PBE0-D3(BJ) gives the gas-phase reaction LiBr → Li + Br a Li-L bond length in the reactant (L = leaving ligand, bound through Br) of 2.170 Å, a total WMBO to the leaving ligand of 0.34, a relaxed bond stiffness (inverse compliance) of the bond being cleaved of 120 N/m, a net Bader charge on the leaving group in the reactant of -0.92 e and an electronic bond dissociation energy without fragment relaxation of 410 kJ/mol.